DFT results

HfZrV$_2$Sn$_2$ in #63; DFT-PBEsol; transverse speed of sound in a polycrystal 2.263 km/s; elastic Debye temperature 284.4 K
Ga$_4$PAs$_2$Sb in #111; DFT-r2SCAN; transverse speed of sound in a polycrystal 2.982 km/s; elastic Debye temperature 343.3 K
Zn$_5$S$_3$TeSe in #1; Stillinger-Weber (force field); transverse speed of sound in a polycrystal 2.707 km/s; elastic Debye temperature 320.7 K
Ga$_2$SeTe$_2$ in #9; DFT-PBEsol; transverse speed of sound in a polycrystal 1.819 km/s; elastic Debye temperature 195.2 K
RhCu$_2$Al in #123; DFT-PBEsol; transverse speed of sound in a polycrystal 3.055 km/s; elastic Debye temperature 439.5 K
FeGa$_2$ in #225; DFT (LDA) (remark: not the ground state; doubtful); transverse speed of sound in a polycrystal 2.472 km/s; elastic Debye temperature 340.5 K
BaPbHfZrO$_6$ in #8; MACE-MPA-0+D3(BJ) (machine-learned potential); transverse speed of sound in a polycrystal 2.149 km/s; elastic Debye temperature 295.7 K
GaAl$_2$NP$_2$ in #44; vdW-DF2; transverse speed of sound in a polycrystal 4.370 km/s; elastic Debye temperature 548.9 K
HfTiPd6Zn4 in I4/mmm; DFT-PBEsol; transverse speed of sound in a polycrystal 2.182 km/s; elastic Debye temperature 300.0 K
RbCu$_2$AgTeSe in #8; MACE-MPA-0 (machine-learned potential); transverse speed of sound in a polycrystal 1.228 km/s; elastic Debye temperature 128.6 K
Al$_8$NP$_7$ in #115; DFT-PBEsol; transverse speed of sound in a polycrystal 4.489 km/s; elastic Debye temperature 559.5 K
YMoN$_3$ in #26; DFT-PBEsol; transverse speed of sound in a polycrystal 3.498 km/s; elastic Debye temperature 498.7 K
SrMnAs in #129; r2SCAN+D3(BJ) (remark: not the ground state; doubtful: it relaxed to a cell whose proportions differ from the given one's by over 8%); transverse speed of sound in a polycrystal 2.103 km/s; elastic Debye temperature 233.9 K
In4Al3As2P5 in R3m; DFT-PBEsol; transverse speed of sound in a polycrystal 2.893 km/s; elastic Debye temperature 333.4 K
CsHgBrICl in #11; DFT-PBEsol; transverse speed of sound in a polycrystal 0.736 km/s; elastic Debye temperature 70.58 K
CdZnHg$_2$Se$_3$Te in #8; PET-OMAD-S (machine-learned potential); transverse speed of sound in a polycrystal 1.520 km/s; elastic Debye temperature 166.9 K
In$_2$Al$_2$AsSb$_3$ in #115; DFT-HSE06; transverse speed of sound in a polycrystal 2.446 km/s; elastic Debye temperature 259.4 K
NiAu5Pd2 in C222; PET-OMat-S (machine-learned potential); transverse speed of sound in a polycrystal 1.400 km/s; elastic Debye temperature 185.7 K
Ca$_2$N$_2$Se in #15; DFT-PBEsol; transverse speed of sound in a polycrystal 2.204 km/s; elastic Debye temperature 280.4 K
BaZnOTe in #63; DFT-PBEsol; transverse speed of sound in a polycrystal 2.143 km/s; elastic Debye temperature 250.0 K
CsRb$_2$Ir$_3$S$_6$ in #8; PET-MAD-S 1.6 (machine-learned potential); transverse speed of sound in a polycrystal 2.342 km/s; elastic Debye temperature 278.3 K
Zn$_3$CdSb$_8$ in #1; PET-OMat-S (machine-learned potential); transverse speed of sound in a polycrystal 1.840 km/s; elastic Debye temperature 189.1 K
CaMg$_3$Si$_2$ in #224; PET-OMAD-S (machine-learned potential); transverse speed of sound in a polycrystal 3.992 km/s; elastic Debye temperature 459.6 K
BeCdSn$_2$SbAs$_3$ in #8; MACE-MPA-0 (machine-learned potential); transverse speed of sound in a polycrystal 1.927 km/s; elastic Debye temperature 214.2 K